{"formula": "OH-terminated amorphous HfO2 (6.7 OH nm⁻²)", "case": "reaction [C7H5O2]* + Hf(NMe2)4 → NMe2* + [C7H5O2]Hf(NMe2)3* (Hf(NMe2)4 = tetrakis(dimethylamido)hafnium) at a full inhibitor layer of benzoic acid (bound by PhCOOH + OH* → C7H5O2* + H2O; 5.0 per nm²), 1.19 nm² supercell, gas pressure 10 Pa", "xc": "transition-state theory on r2SCAN+rVV10", "remark": "not checked against measurements; from a constrained structure, not a true saddle; one patch of a glass that a learned potential made; with estimated vibrations", "log10 of the prefactor of the reaction from the adsorbed state in s⁻¹ (250 °C)": 7.5, "log10 of the rate constant of the reaction from the adsorbed state in s⁻¹ (250 °C)": -55.2}
{"formula": "clean TiN(100)", "case": "(ethylcyclopentadienyl)(pyrrolyl)ruthenium adsorbed on a full inhibitor layer of butanethiol (bound by BuSH → C4H9S* + ½ H2; 5.6 per nm²), slab cell with a surface area of 1.78 nm²", "xc": "r2SCAN+rVV10", "remark": "not checked against measurements; its electronic state is in doubt; the reference layer relaxed to a lower form", "molecular adsorption energy (negative if bound) [eV]": -0.44}
{"formula": "bare W(110)", "case": "H2 adsorbed on a full inhibitor layer of 2,2,6,6-tetramethyl-3,5-heptanedione (enol) (bound by Hthd → C11H19O2* + ½ H2; 1.3 per nm²), 1.48 nm² cell", "xc": "RPBE//r2SCAN+rVV10", "remark": "r2SCAN+rVV10 missed its lab check on layers' densities and losses", "molecular adsorption energy (negative if bound) [eV]": 0.03}